Within HSEsol, monoclinic La3Sn4Ge2 [No. 12] (on the lattice of La3Al4Ge2) is found to have a calculated E_gap of 0.00 eV.
tetragonal CaSr3Pd [No. 107] (on the lattice of BaSr3Pd) was studied in PET-MAD-S 1.6 (machine-learned potential), where its bulk modulus B0 equals 17 GPa.
MgCu2WN4 [I-42m] (-3% uniaxial strain along [100]) was studied in r2SCAN meta-GGA, where its cell length c equals 9.057 Å, its density equals 6.811 g cm⁻³, its ⟨dNN⟩ equals 1.929 Å, its minimum first-shell coordination distance d_min of N equals 1.878 Å, its maximum first-shell N–neighbour separation r_max equals 2.053 Å and its ⟨ε⊥⟩ equals 1.276 %.
Within TM, Cu2HfP2 [P-3m1] (-0.5% biaxial strain in the (0001) plane) is found to have an average volume per atom of 14.7 Å³/atom.
cubic Al6In2N [No. 225] was studied in PET-OMat-S (machine-learned potential), where its softest optical mode frequency at q = 0 (negative if unstable) equals -111.0 cm-1.
Within DFT (PBEsol), rhombohedral Y2CoMnO6 [No. 148] is found to have a near-Fermi-level density of states (DOS, window half-width ≈ 0.2 eV) of 0.198 states/eV per atom, a spin polarisation in the vicinity of the Fermi level of 92.44 % and a maximum local spin moment of 2.778 μ_B.
Within WC, tetragonal ScMnPt2 [No. 123] is found to have an average volume per atom of 15.5 Å³/atom.
orthorhombic Co2PtCu [No. 47] was studied in PET-OMat-S (machine-learned potential), where its softest optical mode frequency at q = 0 (negative if unstable) equals 105.6 cm-1.